DFT results

Compound	System	Theory	Remark	Mean cation Bader charge in cation layer 7 (counted from the polarization's positive face) [e]	Mean cation Bader charge in cation layer 8 (counted from the polarization's positive face) [e]
freestanding ZrO2 membrane with (111) faces and 8 cation layers, derived from the polar oIII polymorph (Pca2_1)	polar axis c, with 4 × (O replaced by 2 F) on each face per 46 Å² cell	r2SCAN+rVV10	not checked against measurements	2.69	2.76